{"compound": "ZnS", "space_group": "F4̄3m, #216", "system": "temperature: 300, grain: 20", "measured": "thermal conductivity 0.27 W/(cm K) (cubic, 300 K), thermal conductivity 0.26 W/(cm K) (zincblende, 300 K)", "method": "Boltzmann equation in PET-MAD, on a structure that the potential relaxed and DFT didn't", "ratio of coherences' conductivity κC to total lattice thermal conductivity at 300 K (Boltzmann equation, machine-learned force field) [%]": 1.20, "relative contribution of four-phonon processes to the scattering of heat-carrying modes at 300 K, from the Boltzmann transport equation with a machine-learned potential [%]": 23.5, "cutoff MFP giving half of the total lattice thermal conductivity at 300 K by the BTE with a machine-learned force field [nm]": 418.1, "300 K lattice thermal conductivity (LTC) along a from the Peierls–Boltzmann equation using a machine-learned potential [W/(m K)]": 44.39, "BTE-calculated LTC along the b axis at 300 K using a machine-learning force field (MLFF) [W/(m K)]": 44.39, "lattice thermal conductivity κL in the c direction at 300 K from the phonon BTE with a machine learning interatomic potential [W/(m K)]": 44.39}
{"compound": "GeI₂(011̄8) surface", "space_group": "R3̄m, #166", "method": "r2SCAN+rVV10", "E_surf [J/m^2]": 0.2}
{"compound": "CaIn₅Pb₂(100) surface", "space_group": "P4/mmm, #123", "method": "r2SCAN", "E_surf [J/m^2]": 0.5}
{"compound": "GaH₂P₃O₁₀·2H₂O", "space_group": "P2/c, #13", "method": "HSE06+D3", "atomic volume [Å3/atom]": 10}
{"compound": "LaIn₃S₆", "space_group": "P2₁/m, #11", "method": "r2SCAN", "lattice thermal conductivity along the a axis at 300 K from the Boltzmann transport equation with r2SCAN [W/(m K)]": 1.15, "component of the lattice thermal conductivity tensor along b at 300 K (DFT-r2SCAN, BTE) [W/(m K)]": 1.79, "lattice thermal conductivity κL in the c direction at 300 K from the phonon BTE with the r2SCAN functional [W/(m K)]": 0.83, "cutoff MFP giving half of the total lattice thermal conductivity at 300 K by the BTE with the r2SCAN meta-GGA [nm]": 16.8, "isotopically pure average lattice thermal conductivity at 300 K (r2SCAN, BTE) [W/(m K)]": 1.29, "proportion of heat-carrying phonon scattering due to four-phonon interactions in an r2SCAN BTE calculation at 300 K [%]": 9.0}
{"compound": "NaCu₃TiSe₄", "space_group": "P4̄3m, #215", "system": "temperature: 300", "method": "Boltzmann equation in PET-MAD, on a structure that the potential relaxed and DFT didn't", "ratio of coherences' conductivity κC to total lattice thermal conductivity at 300 K (Boltzmann equation, machine-learned force field) [%]": 8.76, "relative contribution of four-phonon processes to the scattering of heat-carrying modes at 300 K, from the Boltzmann transport equation with a machine-learned potential [%]": 14.2, "cutoff MFP giving half of the total lattice thermal conductivity at 300 K by the BTE with a machine-learned force field [nm]": 14.6, "300 K lattice thermal conductivity (LTC) along a from the Peierls–Boltzmann equation using a machine-learned potential [W/(m K)]": 1.77, "BTE-calculated LTC along the b axis at 300 K using a machine-learning force field (MLFF) [W/(m K)]": 1.77, "lattice thermal conductivity κL in the c direction at 300 K from the phonon BTE with a machine learning interatomic potential [W/(m K)]": 1.77}
{"compound": "PrNi5P2", "space_group": "Immm", "method": "r2SCAN", "intrinsic resistivity at 300 K [μΩ-cm]": 55}
{"compound": "HgGa₂", "space_group": "P3̄m1, #164", "method": "G₀W₀@r2SCAN", "G0W0 quasiparticle lifetime of electrons 2 eV above the Fermi level [fs]": 13.1, "electron IMFP at 2 eV (G0W0) [nm]": 17.3, "electron IMFP at 5 eV (G0W0) [nm]": 4.0, "inelastic lifetime τ of 2 eV holes in the G0W0 approximation [fs]": 9.7, "G0W0 hole inelastic mean free path at 2 eV [nm]": 12.8}